First-principles data

aqueous conversion of [Co(C5H8NO2)(H2O)4]⁺ (octahedral, quartet, ligand bound by 1 amine N and 1 carboxyl O) to [Co(C5H8NO2)(H2O)3]⁺ (trigonal bipyramidal, quartet, ligand bound by 1 amine N and 1 carboxyl O), balanced by liquid water; ligand, in any protonation state: L-prolinate / r2SCAN-D4/SMD//B3LYP-D4 with no outer waters (remark: not checked against measurements) / ΔG°(25 °C) 17.2 kJ/mol
indium monoarsenide, sulfur dopant on an arsenic site, q = +1, defect density 1×10²⁰ cm⁻³, without phonon-carrier scattering / HSE06 (partly with r2SCAN force constants) + T-matrix and Boltzmann transport (remark: the same calculation in r2SCAN missed its lab check on dopants that give free carriers) / average phonon-defect relaxation rate 1/τ at 0.5 THz, mass mismatch only 0.0075 ns⁻¹ / average phonon-defect relaxation rate 1/τ at 1 THz, mass mismatch only 0.16 ns⁻¹ / average phonon-defect relaxation rate 1/τ at 1.5 THz, mass mismatch only 1.7 ns⁻¹ / average phonon-defect relaxation rate 1/τ at 2 THz, mass mismatch only 4.4 ns⁻¹